| formula | space group | functional | result |
|---|---|---|---|
| ScSe2 | C2/m, monoclinic | HSE06 | computed smallest direct gap 2.03 eV |
| Al3AsS3 | Cm, monoclinic | r2SCAN+rVV10 | E_form -1.03 eV/atom |